Calculated properties

crystal & system & functional & remark & initial-state Bader charge of Rh (no core hole) [e] & Bader charge on Rh in the core-hole state, including the charge of the hole [e] \\
\hline
pristine Rh(111) & surface Rh atom (bonded to 9 Rh, and to S of the adsorbate; 0.1 Å above the adsorbate-free surface's top heavy atom) beside reacted thiophene (rearranged), coverage 1.01 per nm² & r2SCAN on r2SCAN+rVV10 geometries & other products may be lower & 0.00 & -0.11 \\